Cs₂MgCd₂Se₄ in C2/m, monoclinic; r2SCAN+rVV10; electrons per atom (filled shells, Cs 5p) 6.0; band centre from the valence band top (filled shells, Cs 5p) -8.20 eV; electrons per atom (filled shells, Cd 4d) 10; band centre from the valence band top (filled shells, Cd 4d) -7.92 eV; electrons per atom (filled shells, Se 4p) 5.2; band centre from the valence band top (filled shells, Se 4p) -1.59 eV
Sc2CuZn in P4/mmm; r²SCAN; volume 17.7 Å³ per atom